Within r2SCAN+rVV10, the reaction C8H11O2Si* + H* → C6H6 + C2H6O2Si* at a full inhibitor layer of trimethoxy(phenyl)silane (bound by SiPh(OMe)3 + H* → SiC8H11O2* + CH4O; 2.1 per nm²) on amorphous SiO2 with 4.1 OH per nm² (1.45 nm² cell) (remark: one patch of a glass that a learned potential made; the slab has a lower form) is found to have a Bader charge of the reacting O atom at the transition state of -1.56 e, a Bader charge of the reacting H atom at the transition state of 0.20 e, a Bader charge of the reacting Si atom at the transition state of 3.21 e and a Bader charge of the reacting C atom at the transition state of -0.45 e.